Computed values

PBEsol+D3(BJ) gives Cu2Sn3 (P-3m1, #164) a ΔH_f of 0.0 eV atom⁻¹.
hybrid DFT (HSE06) gives YBO2S (Cmc2_1, #36) a ΔH_f of -2.7 eV atom⁻¹.
vdW-DF-cx predicts that Cd2Zn3Se4Te (R3m, #160) (remark: doubtful: it includes the strain energy of another functional's geometry) has a ΔH_f of -0.5 eV atom⁻¹.
optB88-vdW gives AuGaTe2 (P1, #1) (remark: doubtful: it includes the strain energy of another functional's geometry) a ΔH_f of -0.1 eV atom⁻¹.
DFT (PBEsol) predicts that In4Al2NSb3As2 (Pm, #6) has a ΔH_f of 0.0 eV atom⁻¹.
OFR2 predicts that Hf2Nb2CN3 (P-3m1, #164) has a ΔH_f of -1.4 eV atom⁻¹.
DFT (PBEsol) predicts that MgTaIr2 (Pmmm, #47) has a ΔH_f of -0.5 eV atom⁻¹.
r2SCAN+rVV10 gives Co2NiCu3Sn6 (R-3) a ΔH_f of 0.0 eV atom⁻¹.
PET-MAD-S 1.6 (machine-learned potential) predicts that ZrPdCu (I4mm) has a ΔH_f of -0.5 eV atom⁻¹.
DFT-LDA gives Na2AgTlBr5Cl (P1, #1) a ΔH_f of -1.2 eV atom⁻¹.
RPA@PBEsol predicts that MnHfH6 (R-3m, #166) (remark: doubtful: it includes the strain energy of another functional's geometry) has a ΔH_f of 0.1 eV atom⁻¹.
hybrid DFT (HSE06) gives Be2Cd3STe4 (R3m) a ΔH_f of -0.4 eV atom⁻¹.
hybrid DFT (HSE06) gives Y2Rh2In (Immm, #71) a ΔH_f of -1.0 eV atom⁻¹.
DFT (PBEsol) gives Ba4PI4Br (C2/m, #12) a ΔH_f of -1.8 eV atom⁻¹.
SG4 predicts that KIn4I5 (I4/m, #87) (remark: doubtful: it includes the strain energy of another functional's geometry) has a ΔH_f of -0.6 eV atom⁻¹.
r2SCAN+SOC predicts that ZnSiBi2 (I-42d, #122) has a ΔH_f of 0.2 eV atom⁻¹.
hybrid DFT (HSE06) gives Sr2MnSnO6 (I4/m, #87) a ΔH_f of -2.2 eV atom⁻¹.
hybrid DFT (HSE06) gives LaMg4Ge3 (P4/mmm, #123) (remark: doubtful: it includes the strain energy of another functional's geometry) a ΔH_f of -0.5 eV atom⁻¹.
DFT (PBEsol) gives NbV3Fe4Sb4 (P-43m, #215) a ΔH_f of -0.3 eV atom⁻¹.
r2SCAN-L gives MgZrIrNi (F-43m, #216) a ΔH_f of -0.6 eV atom⁻¹.
OFR2 gives Ru3Pd3Ge2Si (Amm2, #38) a ΔH_f of -0.2 eV atom⁻¹.
DFT-LDA gives Ti3Pt2PdZn2Al (Amm2, #38) (remark: doubtful: it includes the strain energy of another functional's geometry) a ΔH_f of -0.7 eV atom⁻¹.
AM05 predicts that YScAlN3 (P3m1, #156) (remark: doubtful: it includes the strain energy of another functional's geometry) has a ΔH_f of -1.7 eV atom⁻¹.
DFT (r2SCAN) gives Mg4InGaP2N8 (Pm, #6) a ΔH_f of -0.9 eV atom⁻¹.
hybrid DFT (HSE06) gives CsCa4P2As (P4/mmm, #123) a ΔH_f of -1.0 eV atom⁻¹.
DFT (r2SCAN) predicts that Pt2GeSi (Fm-3m, #225) has a ΔH_f of -0.1 eV atom⁻¹.
PET-OMAD-S (machine-learned potential) gives W2NbSi6 (Fmmm, #69) a ΔH_f of -0.5 eV atom⁻¹.
optB88-vdW predicts that NiCo2Pt (P4/mmm) has a ΔH_f of -0.1 eV atom⁻¹.
optB86b-vdW gives Zr2PdPt3Al2 (P3m1, #156) a ΔH_f of -1.1 eV atom⁻¹.
N12 predicts that Sr2ZnAsBi (Cmc2_1, #36) has a ΔH_f of -0.6 eV atom⁻¹.
r2SCAN+rVV10 gives BaSe3 (Cmcm, #63) a ΔH_f of -1.2 eV atom⁻¹.
optB88-vdW predicts that TiSn2Se6 (C2/m, #12) (remark: doubtful: it includes the strain energy of another functional's geometry) has a ΔH_f of -0.5 eV atom⁻¹.